First-principles data

Calculations on a vacuum-separated ZrO2 (011) slab containing 8 cation planes and constructed from the non-centrosymmetric orthorhombic structure (space group Pca2_1) (polar axis [001], (1×2) surface cell of 76 Å² with 1 × (OH⁻ adsorbed on the P+ surface, H⁺ on the P− surface)) with r2SCAN+rVV10 (remark: not checked against measurements; the bare film is only metastable; sensitive to the arrangement of H) yield a ΔIP vs. bare film (bulk VBM reference, mean of both surfaces) of 0.49 eV.

With r2SCAN+rVV10, we obtain for the reaction Si-O + CH3OH → Si-OCH3 + H-O of one molecule with one Si-O bond in amorphous SiOCN containing 11 atomic percent hydrogen (modeled as Si40O40N18C10H14) (lowest-lying among such bonds considered) (remark: this method missed its lab check on reaction energies; the glass is a bond-switching model) an energy of reaction from the separated gas molecule and glass, negative when energetically favored of -0.93 eV.

Calculations on interstitial Fe in α-Al2O3 (R-3c) (net spin 3 μB at charge +1 and 2 μB at charge 0) with HSE06 hybrid DFT yield a (0/+) donor level above the valence band of 6.74 eV and a (0/+) donor level below the conduction band of 1.38 eV.

Calculations on wurtzite ZnO with Ca on 8.33% of the cation sites ((0001) film at -1% biaxial strain, one quasi-random Zn44Ca4O48 cell, uniform polarization reversal through the layered hexagonal structure) with r2SCAN meta-GGA (remark: not checked against measurements) yield a switching barrier Eb of 265.8 meV per formula unit, a relative energy of the reversed state (initial state = 0, dopants not redistributed) of 0.1 meV per formula unit and a switched charge density along c divided by two (Ps) of 84.8 μC/cm².

Calculations on the band of the rock of CH3 bonded to Si (the higher in wavenumber of 2 such; 4 modes per cell) at the reacting site after the step O-H* + SiMe3(NC4H8) → O-SiMe2(NC4H8)* + CH4 on (101) surface of α-cristobalite SiO2 with 4.9 Q³ silanols/nm² (1.6 nm² per periodic cell) with r2SCAN+rVV10 (remark: such values missed their lab check in r2SCAN+rVV10; the product may have lower forms) yield an intensity-weighted average harmonic wavenumber of 849 cm^-1.

Calculations on a Nb substitutional on Hf complexed with a Si substitutional on Hf (Nb_{Hf}–Si_{Hf}) in monoclinic HfO2 (charge 0, spin 1/2, about C1 symmetry, nucleus: Hf with 7 O at 2.06 to 2.24 Å, 3.42 Å from the atom with the most spin) with HSE06 hybrid DFT yield a Voronoi atomic spin population ρ of 0.005 electrons, a spin-up minus spin-down s occupation in the atom's PAW sphere of 0.001 electrons and a Nd↑ − Nd↓ in the atom's PAW sphere of 0.004 electrons.

With r2SCAN on PBEsol geometries, we obtain for Ta on W's site at the ⟨100⟩ edge dislocation in W (Im-3m) (Burgers vector ⟨100⟩, line along ⟨011⟩, glide plane (011), one defect per 8.9 Å of line) (remark: this method missed its lab check) a defect–dislocation binding energy, positive for attraction of 0.36 eV.

With ωB97M-V/C-PCM//B3LYP-D4, we obtain for the aqueous cleavage of the Si-H bond of Si-H on the dimer of a nine-atom cage cut from Si(100) and capped with H (a cluster model of silicon) by NH2O⁻ (associative pathway, second alternative to the lowest one located, 3 additional explicit waters, etchant concentration 1 mol/L) (remark: this method missed its lab check; rough, as a constrained structure stands in for a saddle) an effective activation Gibbs energy at 25 °C (maximum rise above the lowest preceding minimum, reactants included) of 76.8 kJ mol⁻¹.

Calculations on antipolar orthorhombic (Pbca) ZrO2 with Y on 12.5% of the cation sites and compensating vacancies on 3.12% of the O sites (clamped to the polar phase's (001) plane at -2% biaxial strain, in its own lowest orientation, one quasi-random Zr28Y4O62 cell) with r2SCAN+rVV10 yield a mean Y charge state from Bader partitioning, positive for electron loss of 2.25 e, a mean Zr charge state from Bader partitioning, positive for electron loss of 2.68 e and a mean O charge state from Bader partitioning, positive for electron loss of -1.35 e.

With LAK on r2SCAN geometries, we obtain for a Zn atom (bonded to 4 O; 3.46 Å from the defect) at interstitial H (charge -1; as a hydroxyl; nearest metals Ga at 2.3 Å, Zn at 2.5 Å, In at 2.6 Å, In at 2.8 Å and Zn at 2.8 Å) in non-crystalline In–Ga–Zn oxide with [In]:[Ga]:[Zn] = 3:1:2 (remark: such values missed their lab check; a learned potential made the glass; it may ionize in a larger cell; metals trap two of the electrons, and in HSE06 such forms are almost never as stable as charge +1) a ⁶⁷Zn quadrupole coupling constant (C_Q) of 12.7 MHz.

Calculations on Ti substituting for Si at the Si core of a 30° Shockley partial in cubic SiC (#216) (Burgers vector 1/6⟨112⟩, line along ⟨110⟩, glide plane (111), core structure: glide set, with its core atoms paired along the line, one defect per 12.3 Å of line) with HSE06 on r2SCAN geometries (remark: the same calculation in r2SCAN missed its lab check in Si) yield a binding energy to the dislocation in charge state 0 (positive = attractive) of 0.64 eV.

With finite-field PBEsol, we obtain for those unreacted Si-H bonds that were held in place (8 per cell) around the step SiH3CH3(g) → SiH3* + CH3* (at two bonded surface atoms (bare Si and bare Si)) on (110)-oriented silicon with hydrogen surface termination outside the reaction site (1.3 nm² per periodic cell) (remark: not checked against measurements; the product may have lower forms; each bond is taken as a local mode) a ΣI_IR of their stretches (after the step, E ∥ surface normal) of 52 km/mol.